Computed values

HSE06+D3(BJ) run on AgSb2Te4 (space group R-3m, rhombohedral), two-dimensional (2D) nanosheet, 1-layer-thick film (remark: doubtful) finished: work function = 4.99 eV
DFT-r2SCAN run on Ga2AlBAs4 (space group P-42m), neutral As vacancy, 64-atom cell, from the pure elements (remark: doubtful) finished: defect formation energy = 2.97 eV
DFT-r2SCAN run on GeMnPt (space group P-6m2, hexagonal), Pt-site Ag, on 1 of 12 sublattice sites (remark: doubtful) finished: net spin moment of the cell = 46.62 μB
DFT-HSE06 run on Al3CuFe2 (space group P4/mmm, tetragonal), (110)-oriented surface, 4.1-Å-thick slab finished: density of states within about 0.2 eV of the Fermi level = 0.266 states/eV per atom, spin polarisation near the Fermi level = -45.49 %, largest spin moment on one atom = 2.957 μB
DFT-r2SCAN run on AuC2Nb4Zn (space group P-6m2, hexagonal), neutral Nb-on-Au antisite, cell size N_atoms = 32 finished: density of states within about 0.4 eV of the Fermi level = 0.539 states/eV per atom
HSE12s run on Cl5FeTl3 (space group Fmmm, orthorhombic) (remark: doubtful) finished: computed widest gap near the Fermi level = 3.852 eV
DFT-r2SCAN run on CaCo5 (space group P6/mmm, hexagonal), Ca-site La, on 1 of 6 sublattice sites finished: lattice constant a = 5.052 Å, lattice constant c = 3.851 Å, mean distance from the doped site to its 18 nearest neighbours = 3.128 Å, change in volume per atom = 0.864 %
DFT-r2SCAN run on PdW31 (space group Fm-3m, cubic) finished: lattice constant a = 12.67 Å
DFT-HSE06 run on PtAu (space group Pmmn) finished: computed band gap = 0.00 eV [observed: Au0.5Pt0.5 (alloy): band gap = 0 eV (metallic, no gap)]
SOGGA11 run on NiRh2Ti (space group P4/mmm, tetragonal), Ni-site Fe, on 1 of 8 sublattice sites (remark: doubtful) finished: net spin moment of the cell = 2.172 μB
DFT-HSE06 run on ordered Sn0.6Ge0.4 (space group C2, monoclinic), neutral vacancy on the Sn sublattice (site 6 of 6), cell size N_atoms = 30 finished: density of states within about 0.4 eV of the Fermi level = 0.224 states/eV per atom
PET-MAD-S 1.6 (machine-learned potential) run on ordered W1.5Mo1.5Al (space group R32, rhombohedral) finished: volume = 15.3 Å³ per atom
DFT-HSE06 run on Rh2ScZr (space group Fm-3m, cubic), (110)-oriented surface, 9.1-Å-thick slab finished: work function = 4.11 eV
HISS run on Cs2O13V5 (space group I4mm, tetragonal), neutral vacancy on the O sublattice (site 4 of 4), cell size N_atoms = 40 finished: computed gap between filled and empty levels = 2.941 eV, net spin moment of the cell = 2 μB, largest spin moment on one atom = 0.757 μB
N12 run on ordered KNaS0.5Se0.5 (space group P4mm, tetragonal), neutral H interstitial, cell size N_atoms = 24 finished: net spin moment of the cell = 1 μB, largest spin moment on one atom = 0.220 μB
BEEF-vdW run on Au5Ga2Ge2 (space group C2/m, monoclinic), (100)-oriented surface, 10.7-Å-thick slab finished: density of states within about 0.2 eV of the Fermi level = 0.390 states/eV per atom